hydroxylated rutile SnO2(110), with 4.7 terminal OH and 4.7 bridging OH per nm², reaction O-H* + Sn(NEtMe)4 → O-Sn(NEtMe)3* + HNEtMe (first ligand exchange), 1.29 nm² cell; r²SCAN+rVV10 (remark: crowded by its periodic images; other bonds change too; sensitive to the slab's thickness); transition-state interatomic distance of the H–N bond made in the reaction: 1.45 Å; transition-state interatomic distance of the Sn–O bond made in the reaction: 3.39 Å; d(O–H) at the TS (bond cleaved): 1.11 Å; d(Sn–N) at the TS (bond cleaved): 2.12 Å; lower bound on the magnitude of the imaginary frequency at the transition state: 136 cm-1